{"formula": "ionizing electron–BH2(CO) collision producing BH2 + CO⁺ + 2e in the gas phase", "xc": "B2GP-PLYP-D3(BJ)//ωB97X-D3(BJ)", "remark": "not checked against measurements", "thermochemical threshold energy at 0 K [eV]": 16.23}
{"formula": "ionizing electron–Si2H5(NiPr2) collision producing SiH2(NiPr2) + SiH3⁺ + 2e in the gas phase", "case": "parent molecule: (diisopropylamino)disilane", "xc": "ωB97M-V//ωB97X-D3(BJ)", "remark": "not checked against measurements", "thermochemical threshold energy at 0 K [eV]": 11.15}
{"formula": "the gas-phase dissociative ionization e⁻ + Si(OH)3 → Si(OH)2⁺ + OH + 2 e⁻", "xc": "CCSD(T)//ωB97X-D3(BJ)", "remark": "not checked against measurements", "thermochemical threshold energy at 0 K [eV]": 12.53}
{"formula": "gas-phase dissociative ionization e⁻ + SiMe2Br → SiMe2⁺ + Br + 2 e⁻", "xc": "r2SCAN-D4//ωB97X-D3(BJ)", "remark": "not checked against measurements", "thermochemical threshold energy at 0 K [eV]": 10.93}
{"formula": "gas-phase dissociative ionization e⁻ + TeMe(SiH3) → Te(SiH3)⁺ + CH3 + 2 e⁻", "xc": "PBE0-D3(BJ)//ωB97X-D3(BJ)", "remark": "not checked against measurements", "thermochemical threshold energy at 0 K [eV]": 10.71}
{"formula": "e + PO2Br → O + POBr+ + 2e (dissociative ionization, gas phase)", "xc": "r2SCAN-D4//ωB97X-D3(BJ)", "remark": "not checked against measurements", "thermochemical threshold energy at 0 K [eV]": 15.50}
{"formula": "electron-induced dipolar dissociation of gaseous RhH(OAc)2 into RhH(OAc)⁺ and OAc⁻", "xc": "r2SCAN-D4//ωB97X-D3(BJ)", "remark": "not checked against measurements", "thermochemical threshold energy at 0 K [eV]": 8.94}
{"formula": "the gas-phase dissociative ionization e⁻ + MoBr2(CO)3 → MoBr2(CO)2 + CO⁺ + 2 e⁻", "xc": "B2GP-PLYP-D3(BJ)//ωB97X-D3(BJ)", "remark": "not checked against measurements; a ground state's spin is unsure", "thermochemical threshold energy at 0 K [eV]": 15.22}
{"formula": "gas-phase dissociative ionization e⁻ + Mo(CO)4(NMe3) → Mo(CO)3(NMe3) + CO⁺ + 2 e⁻", "xc": "PBE0-D3(BJ)//ωB97X-D3(BJ)", "remark": "not checked against measurements", "thermochemical threshold energy at 0 K [eV]": 15.61}
{"formula": "the gas-phase dissociative ionization e⁻ + CH2FCH=CH2 → allyl⁺ + F + 2 e⁻", "case": "parent molecule: 3-fluoropropene, allyl: allyl radical", "xc": "PBE0-D3(BJ)//ωB97X-D3(BJ)", "thermochemical threshold energy at 0 K [eV]": 12.19}
{"formula": "dissociative electron attachment to gas-phase CuF(OH) producing CuF⁻ and OH", "xc": "PBE0-D3(BJ)//ωB97X-D3(BJ)", "remark": "not checked against measurements; the double hybrid and the other functionals disagree", "thermochemical threshold energy at 0 K [eV]": 1.60}
{"formula": "electron-impact dissociative attachment of GaFCl gas forming GaCl and F⁻", "xc": "r2SCAN-D4//ωB97X-D3(BJ)", "remark": "not checked against measurements", "thermochemical threshold energy at 0 K [eV]": -0.02}
{"formula": "gas-phase dissociative electron attachment e⁻ + B(CH2Ph)Cl2 → B(CH2Ph)Cl⁻ + Cl", "xc": "ωB97M-V//ωB97X-D3(BJ)", "remark": "not checked against measurements", "thermochemical threshold energy at 0 K [eV]": 4.42}
{"formula": "Cl-loss channel forming HfCl3(C2H4)⁻ in DEA to gaseous HfCl4(C2H4)", "xc": "B2GP-PLYP-D3(BJ)//ωB97X-D3(BJ)", "remark": "not checked against measurements", "thermochemical threshold energy at 0 K [eV]": 1.80}
{"formula": "gas-phase dissociative ionization e⁻ + Co(EtCp) → Co⁺ + EtCp + 2 e⁻", "xc": "ωB97M-V//ωB97X-D3(BJ)", "remark": "not checked against measurements; unsure, as CCSD(T) disagrees", "thermochemical threshold energy at 0 K [eV]": 10.20}
{"formula": "the gas-phase dissociative ionization e⁻ + AlMe3(OH2) → AlMe3 + H2O⁺ + 2 e⁻", "xc": "r2SCAN-D4//ωB97X-D3(BJ)", "remark": "not checked against measurements", "thermochemical threshold energy at 0 K [eV]": 13.05}
{"formula": "electron-impact dissociative attachment of CoOI2 gas forming CoOI and I⁻", "xc": "B2GP-PLYP-D3(BJ)//ωB97X-D3(BJ)", "remark": "not checked against measurements; a ground state's spin is unsure", "thermochemical threshold energy at 0 K [eV]": -2.23}
{"formula": "dissociative electron ionisation of an isolated RuO2(OH)2 molecule into RuO2(OH)⁺, neutral OH and 2 outgoing electrons", "xc": "CCSD(T)//ωB97X-D3(BJ)", "remark": "not checked against measurements; some of this molecule's thresholds have a large triples correction", "thermochemical threshold energy at 0 K [eV]": 12.69}
{"formula": "the gas-phase dissociative electron attachment e⁻ + Si(OH)2(OMe)2 → Si(OH)2(OMe)⁻ + OCH3", "xc": "PBE0-D3(BJ)//ωB97X-D3(BJ)", "remark": "not checked against measurements", "thermochemical threshold energy at 0 K [eV]": 3.76}
{"formula": "the gas-phase dissociative electron attachment e⁻ + (CF3CO)2O → CF3C(O)OCO⁻ (as loosely held pieces) + CF3", "case": "parent molecule: trifluoroacetic anhydride", "xc": "PBE0-D3(BJ)//ωB97X-D3(BJ)", "remark": "not checked against measurements", "thermochemical threshold energy at 0 K [eV]": -0.20}
{"formula": "gas-phase dissociative electron attachment e⁻ + Hf(MeCp)2Me(OMe) → Hf(MeCp)2Me⁻ + OCH3", "xc": "r2SCAN-D4//ωB97X-D3(BJ)", "remark": "not checked against measurements", "thermochemical threshold energy at 0 K [eV]": 4.23}
{"formula": "the gas-phase dissociative ionization e⁻ + MoI4 → MoI3 + I⁺ + 2 e⁻", "xc": "r2SCAN-D4//ωB97X-D3(BJ)", "remark": "not checked against measurements; includes a large, rough spin-orbit shift", "thermochemical threshold energy at 0 K [eV]": 12.86}
{"formula": "gas-phase dissociative ionization e⁻ + GaMe2(NSi2H6) → GaMe2 + NSi2H6⁺ (rearranged) + 2 e⁻", "xc": "B2GP-PLYP-D3(BJ)//ωB97X-D3(BJ)", "remark": "not checked against measurements", "thermochemical threshold energy at 0 K [eV]": 10.12}
{"formula": "gas-phase dissociative ionization e⁻ + HfCpH → HfH⁺ + Cp + 2 e⁻", "xc": "CCSD(T)//ωB97X-D3(BJ)", "remark": "not checked against measurements; a ground state's spin is unsure; a structure keeps a stray imaginary mode", "thermochemical threshold energy at 0 K [eV]": 11.36}
{"formula": "gas-phase dissociative ionization e⁻ + CF3CH=CHCF3 → CF3CHCH⁺ + CF3 + 2 e⁻", "case": "parent molecule: (E)-1,1,1,4,4,4-hexafluoro-2-butene", "xc": "r2SCAN-D4//ωB97X-D3(BJ)", "thermochemical threshold energy at 0 K [eV]": 13.60}
{"formula": "F-loss channel forming ZrF3(AsH3)⁻ in DEA to gaseous ZrF4(AsH3)", "xc": "B2GP-PLYP-D3(BJ)//ωB97X-D3(BJ)", "remark": "not checked against measurements", "thermochemical threshold energy at 0 K [eV]": 5.99}
{"formula": "the gas-phase dissociative ionization e⁻ + AsMe2(iPr) → AsMe(iPr) + CH3⁺ + 2 e⁻", "xc": "B2GP-PLYP-D3(BJ)//ωB97X-D3(BJ)", "remark": "not checked against measurements", "thermochemical threshold energy at 0 K [eV]": 12.48}
{"formula": "the gas-phase dissociative ionization e⁻ + SiHFBr2 → SiHBr2⁺ + F + 2 e⁻", "xc": "PBE0-D3(BJ)//ωB97X-D3(BJ)", "remark": "not checked against measurements", "thermochemical threshold energy at 0 K [eV]": 13.94}
{"formula": "the gas-phase dissociative electron attachment e⁻ + Hf(NH2)2(NMe2) → Hf(NH2)2 + NMe2⁻", "xc": "r2SCAN-D4//ωB97X-D3(BJ)", "remark": "not checked against measurements; the spin-orbit correction may lower a closed shell slightly too much", "thermochemical threshold energy at 0 K [eV]": 3.71}
{"formula": "gas-phase dissociative ionization e⁻ + BiMe3 → BiMe2⁺ + CH3 + 2 e⁻", "xc": "CCSD(T)//ωB97X-D3(BJ)", "remark": "not checked against measurements", "thermochemical threshold energy at 0 K [eV]": 9.28}
{"formula": "gas-phase dissociative ionization e⁻ + SeMeBr → SeMe⁺ + Br + 2 e⁻", "xc": "B2GP-PLYP-D3(BJ)//ωB97X-D3(BJ)", "remark": "not checked against measurements", "thermochemical threshold energy at 0 K [eV]": 10.94}
{"formula": "gas-phase dissociative electron attachment e⁻ + HfCl3(NEt2) → HfCl3⁻ + NEt2", "xc": "B2GP-PLYP-D3(BJ)//ωB97X-D3(BJ)", "remark": "not checked against measurements", "thermochemical threshold energy at 0 K [eV]": 3.04}